Simulation summary

With r2SCAN-D4//ωB97X-D3(BJ), we obtain for the gas-phase reaction HfCp2Cl2 + C6H5OH → Hf(OC6H5)Cp2Cl + HCl (second reactant: a molecular model of a phenolic hydroxyl; surface modeled: an oxidised carbon mask, or a resist) (remark: not checked against measurements) an enthalpy change of the reaction at 298 K of 18.3 kJ/mol. Calculations on the gas-phase reaction CH3CH(CH3)NH2 → CH3CHCH2 + NH3 with rev-vdW-DF2//PBE0-D3(BJ) (remark: not checked against measurements) yield a reaction enthalpy ΔrH at T = 298 K of 60.8 kJ/mol. Calculations on the gas-phase reaction InMe2(NHiPr) → InHMe2 + HN=CMe2 with ωB97M(2)//PBE0-D3(BJ) (remark: not checked against measurements) yield a reaction enthalpy ΔHr at T = 298 K of 101.4 kJ/mol. With PW6B95-D3(BJ)//ωB97X-D3(BJ), we obtain for the gas-phase abstraction Si(CH3)3(N(CH3)2) + OH → Si(CH3)3(N(CH2)(CH3)) + H2O an enthalpy change of the reaction at 298 K of -114.8 kJ/mol.